Calculated properties

FeIn2MnO6 [P-6m2, hexagonal], neutral O-site vacancy (V(O)) (next to 3 Fe), 30-atom supercell
functional: DFT-LDA
DOS near EF (about ±0.4 eV): 0.353 states/eV per atom
spin polarization near EF: -43.40 %
net spin magnetic moment per cell: 19.5 μ_B
highest spin moment of any atom: 3.351 μ_B

Ba2ScTaO6 [Amm2], P substituting for O (next to 2 Ta), 1 in 18
functional: GGA-PBE
substitution energy E_sub: 6.4 eV

InGa3C3 [P-6m2], (11-20) surface, 3.4 Å film
functional: GGA-PBEsol
valence band maximum below the vacuum level: 4.7 eV

wurtzite CdTe, (10-10) surface, slab thickness = 12.1 Å
functional: PW91
remark: doubtful: it includes the strain energy of another functional's geometry
surface energy per unit area: 0.2 J/m2

ordered Sn0.0625Ge0.0625Si0.875 [Cm, monoclinic]
functional: PET-OMat-S (machine-learned potential)
shear modulus (VRH average): 54.12 GPa
Young's modulus (Voigt–Reuss–Hill average): 132.2 GPa
maximum phonon frequency at Γ (simulation cell): 486.4 cm-1
enthalpy of mixing ΔH_mix from the Pm end members GeSi7 and SnSi7: 2.509 meV/atom
Hill-averaged Poisson ratio: 0.222
estimated Vickers hardness (empirical correlation): 8.172 GPa

Cs2F6NaSc [P4/mmm, tetragonal]
functional: GGA-PBE
cell volume per atom: 19 A^3/atom

9R Li [R-3m, rhombohedral]
functional: r²SCAN+D3(BJ)
DOS near EF (about ±0.4 eV): 0.429 states/eV per atom

A15 Nb3Sn [Pm-3n, cubic]
functional: SCAN
DOS near EF (about ±0.4 eV): 1.093 states/eV per atom